According to Eliashberg theory (on r2SCAN's linear response, with PBEsol's spin-orbit correction), ZrSiTe in P4/nmm has a γ (r2SCAN, with SOC correction if any) of 1.91 mJ/(mol K²), a T_c (anisotropic Eliashberg, r2SCAN, any SOC correction included) of 0.0 K, an EPC constant λ (r2SCAN, SOC-corrected where applicable) of 0.20, a T_c (iso. Eliashberg, r2SCAN, incl. any SOC correction) of 0.0 K, a product λ⟨ω²⟩ of EPC constant and mean square phonon frequency of 159 meV² and an α²F-weighted log-average phonon energy from r2SCAN, including any correction for SOC of 22.6 meV.
According to HSE06, Li2BaGeTe4 in I-42m, tetragonal has a calculated energy band gap of 0.94 eV.
At the HSE06 level, Sr2La2MgTi3O12 in P1 shows an enthalpy of formation of -3.32 eV/atom.
According to r2SCAN+rVV10, Tl3TaSe4 in I-43m, cubic has a calculated direct band gap of 2.42 eV.
At the G0W0@r2SCAN level, TaAu3 in I4/mmm, tetragonal shows a hot-electron lifetime at 2 eV (G0W0) of 4.0 fs, a G₀W₀ IMFP for 2 eV electrons of 2.1 nm, a G₀W₀ IMFP for 5 eV electrons of 1.1 nm, an inelastic lifetime τ of 2 eV holes in the G0W0 approximation of 7.3 fs and a hot-hole inelastic mean free path λ_h at 2 eV from one-shot GW of 5.3 nm.
According to Meep, on r2SCAN, Hf2CuGe4 in Cmcm, orthorhombic has a WGP ER (λ = 365 nm) of 36.4 dB and a wire-grid transmission for the passed polarisation at 365 nm of 65 %.
According to r²SCAN, CaGaP in Cmcm, orthorhombic has a rigidity modulus of 50 GPa and a modulus of elasticity in tension of 118 GPa.
According to r²SCAN, TlNbB2O6 in Pna21, orthorhombic has a bulk modulus K of 38 GPa.